Simulation summary

At the DFT (r2SCAN) level, the (100) surface of MnAuO3 (space group P21/m) (17.8 Å film) (remark: not the ground state) shows a largest spin moment on one atom of 3.384 μB. According to DFT (r2SCAN), V_Zn^0 (site 4 of 4) in Cd2S5SeZn4 (space group Cm) (36-atom host supercell, chemical potentials taken from the elemental phases) has a formation energy of 4.0 eV. At the DFT (PBEsol) level, GaNiZr4 (space group I422) shows an elastic constant C33 of 145.1 GPa, an elastic constant C44 of 24.33 GPa, a Poisson's ratio (Hill average) of 0.409, a longitudinal speed of sound in a polycrystal of 4.568 km/s, a transverse speed of sound in a polycrystal of 1.788 km/s and an elastic Debye temperature of 227.6 K. At the r²SCAN+rVV10 level, Bi_Hf in Hf2Se8TiZr (space group C2/m) (sublattice concentration 1/8) (remark: doubtful: it includes the strain energy of another functional's geometry) shows a substitution energy of 4.2 eV. At the DFT (r2SCAN) level, Pd_Rh^0 in PdRh2Y5 (space group Fmmm) (32-site supercell) shows a mean outward shift of the defect site's first shell of neighbours of 0.033 Å and a largest shift of a host atom of 0.060 Å. According to DFT (PBEsol), Ir_Rh (4-fold site) in MnRh5Se8 (space group I-4m2) (sublattice concentration 1/10) has a density of states within about 0.4 eV of the Fermi level of 0.516 states/eV per atom, a spin polarisation near the Fermi level of 3.55 %, a net spin moment of the cell of 4.738 μB and a largest spin moment on one atom of 3.224 μB. According to rev-vdW-DF2, the (0 1 0) surface plane of Pb3S5Zn2 (space group C2/m) (slab thickness = 6.1 Å) has an ionization potential of 5.1 eV. According to DFT (r2SCAN), V_Mg^0 (next to 3 S and 1 Se) in Mg2S4SeZn3 (space group Cm) (30-site supercell) (remark: doubtful: the moment doesn't fit the electron count, so bands are partly filled on this k-mesh) has a computed widest gap near the Fermi level of 2.612 eV and a computed gap between filled and empty levels of 0.000 eV. At the DFT (LDA) level, Cu3PdSr4 (space group Pm) (remark: doubtful: it includes the strain energy of another functional's geometry) shows an energy of mixing from SrCu and SrPd in the R-3m structure of -36.98 meV/atom. At the DFT (r2SCAN) level, Sn substituting for Cr in NbCrN (space group P4/nmm) (1 in 8) shows a substitution energy of 2.4 eV. According to DFT (PBEsol), a Mn substitutional on Y in 2H-CuYO2 (space group P6_3/mmc) (site fraction 1/8) has a net spin moment of the cell of 4 μB and a largest spin moment on one atom of 3.442 μB. According to SevenNet-l3i5 (machine-learned potential), GePt2Si (space group Pmma) (remark: without LO-TO splitting) has a highest zone-center phonon of 294 cm-1. According to DFT (r2SCAN), AlMnPS6Y3 (space group P1) (middle dopant pair) (remark: not the ground state) has a computed widest gap near the Fermi level of 0.306 eV and a computed gap between filled and empty levels of 0.306 eV. At the DFT (r2SCAN) level, Ir2RuZr (space group P4/mmm) shows a lattice constant a of 3.957 Å, a lattice constant c of 3.946 Å, a density of 15.50 g/cm³, a mean distance to the nearest neighbour of 2.794 Å and a mean distance from Ir to its 12 nearest neighbours of 2.796 Å. At the EV93 level, Ga2La2SSeTe2 (space group Pm) shows a hole mass (harmonic mean over directions) of 0.367 m_e. At the hybrid DFT (HSE06) level, V_P^0 (site 5 of 6) in B2GaP3 (space group P3m1) (48-atom host supercell, chemical potentials taken from the elemental phases) (remark: doubtful: it includes the strain energy of another functional's geometry) shows a formation energy of 3.5 eV. According to hybrid DFT (HSE06), Mg_Rh (12-fold site) in Al5Rh2 (space group P6_3/mmc) (sublattice concentration 1/8) (remark: doubtful: it includes the strain energy of another functional's geometry) has a substitution energy of 4.6 eV. At the PET-OMAD-S (machine-learned potential) level, the (1 1 0) surface plane of HfPdZn4 (space group P4/mmm) (slab thickness = 10.6 Å) shows a surface energy of 1.4 J/m2. According to DFT (LDA), the (1 0 0) surface plane of NSc3Si (space group P4/mbm) (slab thickness = 6.0 Å) (remark: doubtful: it includes the strain energy of another functional's geometry) has a surface energy of 1.7 J/m2. At the PET-OMat-S (machine-learned potential) level, BeAg2SnTe3S (space group P1) shows a formation energy of -0.3 eV/atom. At the hybrid DFT (HSE06) level, Cl_P (6-fold site) in alpha-P2W (sublattice concentration 1/24) shows a substitution energy of 2.9 eV. According to DFT (LDA), an atomically thin sheet of I3Y (space group R-3) (1 monolayer) has an electron affinity of 3.8 eV. At the r²SCAN+SOC level, Al15La8NiPd12Pt4 (space group I-4m2) shows a density of states within about 0.4 eV of the Fermi level of 0.676 states/eV per atom. According to BEEF-vdW, the (0001) surface plane of AsFe3 (space group P6_3/mmc) (slab thickness = 10.5 Å) has a computed band gap of 0.0 eV. At the vdW-DF3-opt2 level, S_O (site 3 of 4) in BiO7Y3 (space group Cmcm) (sublattice concentration 1/28) shows a computed gap between filled and empty levels of 1.260 eV. At the hybrid DFT (HSE06) level, Al substituting for Zn (6-fold site) in CaZn2 (space group P63/mmc) (1 in 24) shows a density of states within about 0.4 eV of the Fermi level of 0.372 states/eV per atom. According to DFT (PBEsol), Ag2GeHgS3Se (space group Cm) has a bulk modulus of 58 GPa. At the DFT (PBEsol) level, the (10-11) surface plane of LaSn6V6 (space group P6/mmm) (slab thickness = 4.2 Å) shows a mean distance to the nearest neighbour of 2.556 Å, a distance between the film's outermost nuclei of 3.353 Å and a shortest distance between two atoms of 2.261 Å. According to hybrid DFT (HSE06), W_Sc in Fe4GaSc (space group F-43m) (sublattice concentration 1/4) has a density of states within about 0.4 eV of the Fermi level of 0.453 states/eV per atom, a spin polarisation near the Fermi level of -24.40 %, a net spin moment of the cell of 40.24 μB and a largest spin moment on one atom of 2.946 μB. According to DFT (PBEsol), Bi_Sn in a sheet of S4SnTe (sublattice concentration 1/12) has a largest spin moment on one atom of 0.043 μB. At the HSE06+D3 level, a sheet of MgSb2F8 (space group C2/m) (1 layer) shows a mean distance to the nearest neighbour of 1.993 Å, a height between the outermost atoms of 2.966 Å, a lattice constant a of 6.843 Å and a lattice constant b of 9.082 Å. At the DFT (PBEsol) level, Sb_Sn (next to 2 Si and 2 Sn) in SiSn (space group P1) (sublattice concentration 1/16) shows a substitution energy of 0.4 eV.